Computed values

Within r2SCAN + T-matrix and Boltzmann transport, Te substituting for C in 4H-carborundum (4H polytype, quasi-cubic (k) C site, neutral, 1e20 defects/cm³, averaged over directions) (remark: this method missed its lab check) is found to have a 300 K lattice thermal conductivity with phonon MFPs boundary-limited to 20 nm of 23.3 W/(m K), a 300 K lattice thermal conductivity with phonon MFPs boundary-limited to 100 nm of 45.8 W/(m K) and a 300 K lattice thermal conductivity with phonon MFPs boundary-limited to 1000 nm of 70.5 W/(m K).